First-principles data

crystal, system, method, remark, result
β-phase Ga2O3 (C2/m) at a doping level of 3.2×10²¹ cm⁻³ (Ta substituting for 8.33% of the Ga atoms), "ordered array of neutral impurities, 6 nearest-neighbor O, pure host's r2SCAN lattice, local symmetry Cs, spin-orbit coupling neglected", DFT (r2SCAN), "not checked against measurements; dopant states pin the Fermi level, so the carrier count is an estimate", "average position of the lowest majority-spin Ta d state in the conduction band above E_VBM 3.71 eV; minimum energy of the lowest spin-majority Ta d level in the CB, measured from the valence band maximum 3.32 eV; E_top − E_VBM of the lowest majority-spin Ta d resonance in the conduction band 3.86 eV; fractional occupation of the lowest-energy majority-spin Ta d level in the CB 100 %; Ta site-projected fraction of the lowest majority-channel Ta d-like CB state 75 %"
a free-standing (100) film of 6 cation layers cut from polar orthorhombic (Pca21) HfO2, "polar axis c, with 1 HF taken up on each face per 25 Å² cell", r2SCAN on r2SCAN+rVV10 geometries, not checked against measurements; the bare film is only metastable, "energy of adsorption on the initially bare film, per HF (negative when energetically favoured) -2.488 eV"
"indium zinc oxide (amorphous, 1 In per 1 Zn)", "In atom (bonded to 6 O; 3.81 Å from the defect) at an O vacancy with one H 4.6 Å away (charge -1; as H on metal; the missing O was bonded to 3 In and 1 Zn; the metals nearest to the vacant site are In at 1.7 Å, In at 2.3 Å, In at 2.5 Å, In at 2.5 Å and Zn at 3.5 Å)", DFT (r2SCAN), "such values missed their lab check, which had only other elements; a learned potential made the glass; it may ionize in a larger cell; metals trap two of the electrons, and in HSE06 such forms are almost never as stable as charge +1", quadrupole coupling constant C_Q of ¹¹⁵In 230 MHz; quadrupolar asymmetry 0.85
gallium arsenide (GaAs), "Sn_Ga-V_As complex, charge +1, spin 1/2, about Cs symmetry, nucleus: As with 4 Ga at 2.44 to 2.48 Å, 2.48 Å from the atom with the most spin, mean of 2 alike", r2SCAN on HSE06 geometries, this charge is never the stable one; the isotropic part lacks core polarization; in a test radical the isotropic part was over 25% off the all-electron value, ⁷⁵As isotropic hyperfine coupling constant a_iso 121 MHz; ⁷⁵As anisotropic hyperfine constant b (A∥ = a + 2b) 17.2 MHz